Computed values

Task: estimate the DFT-HSE06 result for a two-dimensional crystal of ZrTe₂ (remark: doubtful: this k-mesh is coarse for a metal).
Answer: work function 4.87 eV

Q: What does DFT-PBEsol give for YScIn2N4 [P2/m] (+0.5% uniaxial strain along [100])?
A: The elastic strain energy is 0.182 meV per atom and the uniaxial stress σ (positive in tension) is 1.183 GPa.

Q: What does DFT-PBE give for SnSi2O6 [C2]?
A: The calculated E_g^dir is 3.657 eV.

Q: What does DFT-PBEsol give for cubic HfNF [F4̄3m]?
A: The shear modulus (VRH average) is 90.90 GPa, the E_VRH is 241.1 GPa, the elastic constant C11 is 480.8 GPa, the elastic constant C12 is 105.8 GPa and the elastic constant C44 is 53.37 GPa.

Q: What does DFT-PBEsol give for Li2NaAs [Fm-3m]?
A: The wavenumber of the lowest-lying optical phonon at the Brillouin zone centre (negative if imaginary) is 164.1 1/cm.

Q: What does DFT-PBE give for trigonal ordered Cd₀.₇₅Hg₀.₂₅S₀.₇₅Se₀.₂₅ [P3m1]?
A: The wavenumber of the lowest-lying optical phonon at the Brillouin zone centre (negative if imaginary) is 21.13 1/cm.

Task: estimate the r2SCAN+rVV10 result for trigonal GeInGa₃Te₇ [P3m1].
Answer: cell volume per atom 28.0 Å³ per atom

Task: estimate the Tersoff (force field) result for rhombohedral ordered Ge₀.₂Si₀.₈ [R3m] (-0.75% biaxial strain in the (0001) plane).
Answer: cell volume per atom 20.3 Å³ per atom